First-principles data

Task: estimate the PBEsol result for Ni2Al5 (I4/mmm) (uniaxial strain ∥ [110]: -1.2%).
Answer: density of states within about 0.2 eV of the Fermi energy 0.326 states/eV per atom

Task: estimate the SCAN result for IrAl3Cu2 (P4mm) (at 1.5 GPa).
Answer: density of states within about 0.2 eV of the Fermi energy 0.375 states/eV per atom

Task: estimate the PBEsol result for WTaSTe3 (P3m1).
Answer: density of states within about 0.2 eV of the Fermi energy 0.725 states/eV per atom

Task: estimate the PBE result for a sheet of IrAsI (-1.5% biaxial strain in its plane).
Answer: density of states within about 0.2 eV of the Fermi energy 0.818 states/eV per atom